Simulation summary

rev-vdW-DF2 predicts that the band of the Si-O stretch of O bonded to Hf and Si (mixed with the Hf-O stretch of O bonded to Hf and Si; one mode per cell) at the reacting site before the step O-Hf(OMe)3* + H2S → O-Hf(OMe)2(SH)* + MeOH (earlier: Hf(OMe)4 monomer binds at O-H and loses OMe as MeOH) on SiO2(101) (α-cristobalite, 4.9 single silanols/nm²) (cell covering 1.6 square nanometres) (remark: not checked against measurements) has a surface-normal component of the infrared intensity per cell of 450 km/mol.
r²SCAN+rVV10 gives the reaction W-O + NH3 → W-NH2 + H-O of one molecule with one W-O bond in amorphous WO3 (at one 1.83 Å bond picked for a low product, with the attacked W bonded to 6 O, and the leaving O to 2 W at an angle of 112° to the bond, at the transition state) (remark: a learned potential made the glass; other bonds change too; its cells are open ones, with large voids; the attacked bond doesn't fully break) a Bader atomic charge Q of the attacked tungsten centre of 3.02 e, a Bader effective charge of the departing O atom of -1.19 e, a QTAIM charge of the molecule's N atom of -1.29 e and a Bader charge q(H) of the transferred atom of 0.62 e.
RPBE on r²SCAN geometries gives an extra Re atom in amorphous Pd80Si20 (relaxed from the largest voids, mean over sites) (remark: not checked against measurements; a learned potential made the glass) a solution energy with respect to elemental bulk Re of 2.02 eV and a solution energy at the transition state of the lowest-barrier hop (bulk Re reference) of 2.91 eV.
TASK on r²SCAN geometries predicts that cubic SrTiO3 (Pm-3m) with Si on 12.5% of the Ti sites (2.1×10²¹ cm⁻³) (periodic array of neutral dopants, at the undoped r2SCAN lattice, no spin-orbit coupling) (remark: not checked against measurements) has a folding-corrected conduction band slope dE/dk relative to the undoped band's, at the energy one electron per dopant would fill up to of 0.94, a retained spectral weight (unfolded conduction band, at the level for 1 electron/dopant) of 89 %, a relative Si weight in conduction-band states at the one-electron-per-dopant filling level of 0.1 % and a pre-doping CB weight on the replaced atom at EF for 1 e⁻ per dopant of 12 %.
r²SCAN ΔSCF on HSE06 geometries predicts that an O atom (bonded to 1 Zn at 2.03 Å and 2 In at 2.09 to 2.10 Å; 2.6 Å from the defect's centre; 3.1 Å into the amorphous InGaZnO4 from the interface) at a Ga vacancy with added H (charge 0; 1.3 Å into the amorphous InGaZnO4 from the interface) in a stack of model 2 of the amorphous SiO2/amorphous InGaZnO4 heterostructure (remark: atoms' shifts narrowly missed their lab check; one small model of the interface; includes a wider rearrangement of the stack; atoms move off their sites) has an oxygen 1s binding energy minus its average over the interior of the amorphous InGaZnO4 lacking the defect of -0.67 eV.
HISS gives an O vacancy holding one H in amorphous In-W oxide (In:W = 5:1) (remark: a learned potential made the glass; not checked against measurements; leaves out levels buried in the valence band; some of its traps are shallow in r2SCAN, and may ionise in a larger cell) a scatter (standard deviation) over sites of the occupied Kohn-Sham defect level, q = -1 of 0.47 eV.
LAK with a full core hole on r²SCAN geometries predicts that an O atom (neighbours Zn at 1.91 Å (which has 4 O), In at 2.08 Å (6 O), In at 2.12 Å (5 O)) in a-In-Zn-O (cation ratio In:Zn = 2:1) (sample 1, generated by quenching, no defect introduced, smeared by 1 eV, energy axis anchored to the peak position measured for ZnO) (remark: not checked against measurements; a learned potential made the glass) has an O K-edge XAS peak cross-section (1st of 3 peaks) of 0.90 Mb, a maximum cross-section σ_max of O K-edge absorption peak 2 of 3 of 0.82 Mb and an O K-edge XANES peak cross-section (peak 3 of 3) of 0.33 Mb.
RPBE on rescaled r²SCAN geometries gives a Br interstitial in TiSi (Pnma) (preferred site, Br from HBr with H2 evolution) (remark: not checked against measurements; the lowest interstitial has a host atom off its site, which may take a high barrier to reach; in the undisturbed crystal it would dissolve less, bind to vacancies more strongly and perhaps move faster; the small cell strains the interstitial, raising its energy) an E_sol (no ZPE) of 6.95 eV and an impurity solution energy after r2SCAN zero-point correction of 6.96 eV.
DD-RSH-CAM predicts that a Si interstitial in ordered Ga0.75Al0.25P (P-43m) (atomically ordered alloy) (remark: a lower state may be missing; the guest may have taken a host atom's site; this method missed its lab check) has a trap level Et − Ev (4+/2+) of 0.56 eV, a trap depth Ec − Et (4+/2+) of 1.81 eV, a trap level Et − Ev (2+/0) of 1.28 eV and a trap depth Ec − Et (2+/0) of 1.09 eV.
binary-encounter-Bethe (BEB) theory on G0W0 levels//ωB97X-D3(BJ) gives gaseous GeMe3(CH2Ph) (name: (benzyl)trimethylgermane) (remark: not checked against measurements) an electron-impact total ionization cross section (TICS) at 10 eV of 0.508 Å², an electron-impact total ionization cross section (TICS) at 12 eV of 1.83 Å², an electron-impact total ionization cross section (TICS) at 15 eV of 5.16 Å², an electron-impact total ionization cross section (TICS) at 20 eV of 12.2 Å², an electron-impact total ionization cross section (TICS) at 30 eV of 22.1 Å² and an electron-impact total ionization cross section (TICS) at 50 eV of 29.6 Å².
HSE06 on r²SCAN geometries gives an In atom (bonded to 6 O; 3.74 Å from the defect) at an O vacancy with one H 6.8 Å away (charge +1; as H on metal; the missing O was bonded to 2 In, 1 Ga and 1 Zn; the metals nearest to the vacant site are Zn at 1.9 Å, In at 1.9 Å, Ga at 2.3 Å, In at 2.5 Å and In at 3.4 Å) in amorphous In-Ga-Zn oxide (In:Ga:Zn = 3:2:1) (remark: such values missed their lab check, which had only other elements; a learned potential made the glass; includes a lasting rearrangement of the glass) a quadrupole coupling constant C_Q of ¹¹⁵In of 219 MHz.
DFT (r2SCAN) predicts that substitutional K on the Cu site in amorphous Cu50Zr50 (site-averaged) (remark: not checked against measurements; a learned potential made the glass) has an E_sub (vs. bulk K and bulk Cu) of 4.23 eV.